Calculated properties

crystal & symmetry & case & functional & WF [eV] \\
\hline
scandium bismuth telluride Sc$_3$BiTe$_2$ & #139 & (001) surface plane, 8.8 Å film & HSE06 & 2.99 \\